Simulation summary

Crystal & Space group & System & Method & Remark & Result \\
\hline
In$_{3}$Ga$_{2}$As$_{5}$ & #160 & +3% equibiaxial strain in (0001) & N12 & - & cell volume per atom 27.0 Å³/atom \\
Na$_{2}$CuPS$_{4}$ & #121 & - & PET-OMat-S (machine-learned potential) & - & cell volume per atom 22.1 Å³/atom \\
ZrNbRuC & #187 & - & LDA & - & E$_{form}$ -0.45 eV atom⁻¹ \\
Pd$_{2}$AuZn$_{3}$ & #123 & - & r2SCAN & without LO-TO splitting & highest Γ-point phonon frequency 198 cm⁻¹ \\
Ni$_{2}$AuSn$_{2}$ & #156 & at 3 gigapascals & BLYP & - & near-Fermi-level density of states (DOS, window half-width ≈ 0.2 eV) 0.472 states/eV per atom \\
rutile stannic oxide & #136 & +1.5% equibiaxial strain in (100) & PET-MAD-S 1.6 (machine-learned potential) & - & strain energy E$_{s}$ 4.972 meV atom⁻¹; average in-plane stress (tensile positive) 4.271 GPa \\
TiAl$_{3}$N$_{4}$ & #221 & - & PBEsol & - & bulk modulus B$_{0}$ 266 GPa \\
Hf2CrIn & P4/mmm & +2.4% uniaxial strain along [100], other dimensions held & OFR2 & - & near-Fermi-level density of states (DOS, window half-width ≈ 0.2 eV) 0.669 states/eV per atom; mean Fermi velocity ⟨v$_{F}$⟩ 3.174 10⁵ m/s; strain energy E$_{s}$ 6.599 meV atom⁻¹; uniaxial stress (tension positive) 4.827 GPa \\
SrAuIn$_{2}$Ge & #107 & uniaxial strain ε = +1% along [110] & rVV10 & - & cell volume per atom 26.4 Å³/atom \\
Ga$_{2}$Al$_{2}$Bi$_{3}$Sb & #5 & - & PET-MAD-S 1.6 (machine-learned potential) & - & cell volume per atom 31.5 Å³/atom \\
HfZrTaN$_{3}$ & #15 & - & r2SCAN & - & near-Fermi-level density of states (DOS, window half-width ≈ 0.4 eV) 0.342 states/eV per atom; maximum zone-centre vibrational frequency of the computational cell 575.8 cm⁻¹ \\
CdLaPt$_{2}$Al$_{2}$ & #164 & - & SevenNet-l3i5 (machine-learned potential) & - & elastic stiffness c44 20.41 GPa; VRH Poisson's ratio 0.390; polycrystalline longitudinal sound velocity 3.717 km s⁻¹; v$_{t}$ (polycrystal) 1.582 km s⁻¹; Debye temperature (elastic) 195.7 K \\
SnSi$_{3}$Ge$_{4}$ & #156 & - & PBEsol & metallic, and in good metals electrons carry most of the heat; the lattice part leaves out scattering by electrons, so may be too high & lowest ω$_{opt}$(Γ) (< 0 if imaginary) 44.03 cm⁻¹; orientation-averaged phonon thermal conductivity at room temperature 23.23 W/m·K; κ$_{lat}$ ⊥ c at room temperature 28.56 W/m·K; κ$_{L}$,c(300 K) 12.55 W/m·K; average κ$_{L}$ at room temperature (isotopically pure) 25.81 W/m·K \\
Ce2Rh & R-3m & - & AM05+SOC & - & near-Fermi-level density of states (DOS, window half-width ≈ 0.2 eV) 2.535 states/eV per atom; mean Fermi velocity ⟨v$_{F}$⟩ 1.423 10⁵ m/s \\
ZnAt2 & P42/nmc & - & rVV10 & - & E$_{form}$ -0.58 eV atom⁻¹ \\
CaIn$_{2}$TiO$_{6}$ & #146 & at 3 gigapascals & HSE06+BSE & doubtful: the reference from which the result counts may be unsound & E$_{b}$ (lowest direct exciton) 0.469 eV \\